At the DFT-HSE06 level, a V_O–F complex near the Al2O3/GaN(0001) interface (1.1 Å into the amorphous Al2O3 from interface 1, the Ga face, (0001), of GaN against Al2O3) (remark: one site in one model; includes a wider rearrangement of the stack; a lower structure may be missing; not checked against measurements) shows a reaction energy ΔE of passivation by atom exchange with F2 molecules, for a Fermi level in the middle of the GaN band gap (ΔE < 0 if exothermic) of -4.67 eV and a reaction energy for defect + HF → passivated defect + 1/2 H2 (negative if exothermic), Fermi level at midgap of GaN of -1.77 eV.